First-principles data

compound & system & theory & remark & energy referenced to the monoclinic P2_1/c phase [meV per formula unit] \\
\hline
antipolar Pbca phase of HfO2 with 18.8% Si substitution on the cation sublattice & fully relaxed, single Hf26Si6O64 SQS & LDA & not checked against measurements; the monoclinic phase is strongly distorted & 96.2 \\
titanium-doped HfO2, orthorhombic, space group Pbcn (No. 60), 37.5% cation-site doping & fully relaxed, single Hf20Ti12O64 SQS & r2SCAN+rVV10 & not checked against measurements & 26.5 \\
tetragonal (P42/nmc) HfO2 doped with 25 at.% Ge (cation basis) & fully relaxed, single Hf24Ge8O64 SQS & PBEsol & the same calculation in r2SCAN+rVV10 missed its lab check; the monoclinic phase is strongly distorted; the tetragonal cell is distorted, and is tetragonal only on average & 16.0 \\
non-polar orthorhombic (Pbcn) HfO2 with Ge on 18.8% of the cation sites & stress-free, one quasi-random Hf26Ge6O64 cell & HSE06 on r2SCAN+rVV10 geometries & not checked against measurements; the monoclinic phase is strongly distorted & 11.9 \\
antipolar Pbca phase of ZrO2 with 18.8% Ge substitution on the cation sublattice & fully relaxed, single Zr26Ge6O64 SQS & PBEsol & not checked against measurements; the monoclinic phase is strongly distorted & 94.3 \\
La-doped t-ZrO2 (P42/nmc, 12.5% cation substitution, 3.12% of O sites vacant for charge compensation, dopants filling successive cation planes normal to the polar-phase c axis) & supercell of Zr28La4O62, σij = 0 for all components & HSE06 on r2SCAN+rVV10 geometries & the same calculation in r2SCAN+rVV10 missed its lab check; the tetragonal cell is distorted, and is tetragonal only on average & -24.2 \\
P42/nmc-phase ZrO2 with 12.5% Si on the cation sublattice, dopants filling neighbouring cation planes one by one, the planes normal to the c axis of the polar phase & supercell of Zr28Si4O64, σij = 0 for all components & r2SCAN & the same calculation in r2SCAN+rVV10 missed its lab check; the monoclinic phase is strongly distorted & -76.6 \\
antipolar Pbca phase of HfO2 with 12.5% of the cations replaced by Si, layer by layer, in adjacent cation planes normal to the b axis of the ferroelectric phase & supercell of Hf28Si4O64, σij = 0 for all components & LDA & not checked against measurements; the monoclinic phase is strongly distorted & 117.7 \\
tetragonal (P42/nmc) ZrO2 with Ge on 12.5% of the cation sites, the dopants occupying adjacent cation planes in turn, normal to the b axis of the polar phase & supercell of Zr28Ge4O64, σij = 0 for all components & PBEsol & the same calculation in r2SCAN+rVV10 missed its lab check; the monoclinic phase is strongly distorted & -1.7 \\
tetragonal (P42/nmc) ZrO2 doped with 12.5 at.% Si (cation basis) & fully relaxed, single Zr28Si4O64 SQS & r2SCAN & the same calculation in r2SCAN+rVV10 missed its lab check; the monoclinic phase is strongly distorted; a more distorted form of the stress-free monoclinic phase is lower; the tetragonal cell is distorted, and is tetragonal only on average & -60.3 \\
antipolar Pbca phase of HfO2 with 37.5% Sn substitution on the cation sublattice & fully relaxed, single Hf20Sn12O64 SQS & LDA & not checked against measurements; the monoclinic phase is strongly distorted & 24.8 \\
tetragonal (P42/nmc) Hf0.5Zr0.5O2 doped with 37.5 at.% Ti (cation basis) & fully relaxed, single Ti12Hf10Zr10O64 SQS & r2SCAN+rVV10 & this method missed its lab check; the tetragonal cell is distorted, and is tetragonal only on average & 43.2 \\
antipolar Pbca phase of ZrO2 with 12.5% C substitution on the cation sublattice & fully relaxed, single Zr28C4O64 SQS & PBEsol & not checked against measurements & 68.5 \\
antipolar o-ZrO2 (Pbca) containing 12.5% Gd and 6.25% Ce on a cation basis plus compensating V_O on 3.12% of the O sublattice & fully relaxed, single Zr26Gd4Ce2O62 SQS & PBEsol & not checked against measurements; the antipolar phase is strongly distorted & 5.2 \\
tetragonal (P42/nmc) ZrO2 with Nd on 18.8% of the cation sites and compensating vacancies on 4.69% of the O sites & stress-free, one quasi-random Zr26Nd6O61 cell & r2SCAN+rVV10 & this method missed its lab check; the tetragonal cell is distorted, and is tetragonal only on average; nearer to cubic than to tetragonal & -98.3 \\
antipolar orthorhombic (Pbca) Hf0.5Zr0.5O2 with Al on 9.38% of the cation sites and P on 9.38% of the cation sites & stress-free, one quasi-random Hf13Zr13Al3P3O64 cell & HSE06 on r2SCAN+rVV10 geometries & not checked against measurements & 178.3 \\